2H-SiC by G0W0 from r²SCAN, with spin-orbit coupling where it matters, averaged at 300 K, over all directions -> average hole effective mass (G0W0) 1.17 mₑ; vs observed: SiC (alpha, wurtzite, P63mc): hole mass 1 m_e (300 K)